Calculated properties

Task: estimate the r2SCAN on HSE06 geometries result for a Cr_Si center in β-trisilicon tetranitride (charge 0, spin 1, about Cs symmetry, nucleus: N with 2 Si at 1.73 Å and 1 Cr at 1.79 Å, 1.79 Å from the atom with the most spin) (remark: in a test radical the isotropic part was over 25% off the all-electron value).
Answer: isotropic part of the nitrogen-14 hyperfine tensor -4.76 MHz and ¹⁴N dipolar HFCC A_dip (A∥ = A_iso + 2A_dip) 0.56 MHz

Q: What does PBEsol on HSE06 geometries give for an O_i center in wurtzite gallium mononitride (charge -1, spin 1/2, about Cs symmetry, nucleus: N with 4 Ga at 1.91 to 2.00 Å, 2.55 Å from the atom with the most spin) (remark: this charge is never the stable one)?
A: The isotropic part of the nitrogen-14 hyperfine tensor is 26.2 MHz, the ¹⁴N dipolar HFCC A_dip (A∥ = A_iso + 2A_dip) is 4.99 MHz, the quadrupolar coupling constant CQ for nitrogen-14 is -0.43 MHz and the integrated spin magnetization in the atom's Voronoi volume is 0.100 electrons.